First-principles data

CeMnCl3F3 [Cc]
functional: r²SCAN+U
largest local moment: 4.15 Bohr magnetons
saturation magnetic polarisation J_s: 0.32 T
energy change from FM to the most stable non-FM ordering: 2 meV per magnetic atom

(01-12)-oriented rhombohedral V12Ni3Ga4N4S surface [R3, no. 146], no spin
functional: DFT (r2SCAN)
E_surf: 2.39 J m⁻²

tavorite LiNi(SO4)F
functional: r²SCAN+U
magnetic moment: 0.00 μB/atom

cubic CsNiO2 [Fd-3m, no. 227]
functional: r²SCAN+U
mean atomic volume: 18.3 Å³/atom